r2SCAN run on InGaZnO4 (amorphous, low density, 5.53 g/cm³), O atom (bonded to 1 Ga and 2 Zn; 2.64 Å from the defect) at an O vacancy (charge +2; the missing O was bonded to 1 In, 1 Ga and 2 Zn; nearest metals Ga at 2.4 Å, In at 2.5 Å, Zn at 2.5 Å, Zn at 2.8 Å and Ga at 3.2 Å) (remark: not checked against measurements; a learned potential made the glass; without the cell's charged background, about 0.2 eV higher per unit of positive charge; with the core hole its sign may differ) finished: initial-state contribution to the O 1s binding energy shift from the average over O atoms in the defect-free film = 0.23 eV, initial-state oxygen 1s core-electron binding energy minus that of the same atom without the defect = 0.35 eV